DFT results

formula  case  method  remark  impurity segregation energy at the most favourable site with respect to a substitutional lattice site in bulk NiSi (negative = exothermic) [eV]
Zn substituting for Ni at the (110) twin boundary in MnP-type NiSi  one solute atom per 0.68 nm²  DFT-r2SCAN  not checked against measurements  -0.55